First-principles data

MoF6 adsorbed on the Mo(110) surface precovered with 5.3 × 10^14 CH3/cm², 1.12 nm² cell by RPBE//rev-vdW-DF2 (remark: the same calculation in rev-vdW-DF2 missed its lab check on clean surfaces; it binds differently on the clean surface) -> ΔE_ads relative to the clean surface (positive = weaker adsorption) 0.53 eV